Simulation summary

r2SCAN gives F_i in amorphous InGaZnO4 with a low mass density of 4.75 g/cm³ (q = -1, fluoride, d(F–In) = 2.09 Å, 2.26 Å) (remark: a learned potential made the glass) a largest harmonic vibrational wavenumber with only the defect atoms free to move of 394 cm^-1 and a Bader charge q_Bader of that F of -0.78 e.